Simulation summary

PET-MAD-S 1.6 (machine-learned potential) run on Zn5S2Se2Te [I-4m2] finished: energy of formation = -0.85 eV/atom
PBE run on Al2IrTi [I4/mmm] finished: energy of formation = -0.60 eV/atom
PBEsol run on Y4AgHg2In [R-3m] finished: density of states within about 0.2 eV of the Fermi level = 1.042 states/eV per atom, shear modulus (Hill average) = 27.18 GPa, Young's modulus (Hill average) = 72.37 GPa, elastic constant C11 = 116.2 GPa, elastic constant C12 = 54.84 GPa, elastic constant C13 = 44.76 GPa
HSE06 run on lead(II) oxide (PbO), 2D form finished: computed band gap = 3.59 eV
Buckingham (force field) run on titanium dioxide (TiO2) [P3_221], -1.6% [1-100] uniaxial strain finished: energy relative to the unstrained cell = 0.500 meV/atom, uniaxial stress, positive in tension = -0.471 GPa
PBE run on CoNi3Ge2Si2 [P4mm] finished: density of states within about 0.2 eV of the Fermi level = 0.221 states/eV per atom
LDA run on Sn4Au [Ccce], -1.2% [001] uniaxial strain (remark: doubtful) finished: energy relative to the unstrained cell = 0.992 meV/atom
PBEsol run on Cd3SSeTe [P3m1], (0001)-plane biaxial strain: +1.5% finished: volume = 29.4 Å³/atom